Simulation summary

With hybrid DFT (HSE06), we obtain for the (100) surface of PtPd5 [C2/m] (4.5 Å film) a density of states within about 0.2 eV of the Fermi level of 1.137 states/eV per atom.
With GAM, we obtain for the VNi2Ga(110) surface [#123] (7.4 Å film) a density of states within about 0.2 eV of the Fermi level of 0.932 states/eV per atom.
With DFT (PBEsol), we obtain for the (10-11) surface of Ti2Pd2Sn [R-3m] (7.4 Å film) a surface energy of 1.81 J/m².
Calculations on LaTlSeTe [#160] with PET-MAD-S 1.6 (machine-learned potential) yield a lowest optical phonon at the zone centre (negative if imaginary) of 35.80 cm⁻¹.
With AM05, we obtain for a substitutional Pd impurity at the Lu site (Pd_Lu) in M'-lutetium orthotantalate [#13] (1 in 4) a net spin moment of the cell of 1 μB and a largest spin moment on one atom of 0.553 μB.
Calculations on Hf3ZnO [#63] with DFT (r2SCAN) yield an elastic Debye temperature of 350.0 K.
With DFT (r2SCAN), we obtain for Sb substituting for Te in Zn4Se3Te [Amm2] (1 in 4) a lattice constant a of 4.041 Å, a lattice constant b of 8.195 Å, a lattice constant c of 11.65 Å, a mean distance from the doped site to its 4 nearest neighbours of 2.561 Å and a change in volume per atom of -0.186 %.
With DFT-LDA, we obtain for the RbMnVCl6(11-20) surface [#149] (6.3 Å film) a magnetic moment of 0.78 μB per atom.
Calculations on the AgIn2AsSe2(100) surface [#119] (4.3 Å film) with hybrid DFT (HSE06) yield an electron affinity of 3.98 eV.
With hybrid DFT (HSE06), we obtain for Mo3Cr [#123] a density of states within about 0.4 eV of the Fermi level of 0.440 states/eV per atom.
With DFT (r2SCAN), we obtain for a substitutional Lu impurity at the Sr site (Lu_Sr) in distrontium stannate [#64] (1 in 8) a substitution energy of 0.67 eV.
Calculations on Ti2VMo2 [#166] with MACE-MPA-0 (machine-learned potential) yield a lowest optical phonon at the zone centre (negative if imaginary) of 169.9 cm⁻¹.